Calculated properties

RbNiAsCl6 (#149) by HSE06 → theoretical minimum direct band gap 3.81 eV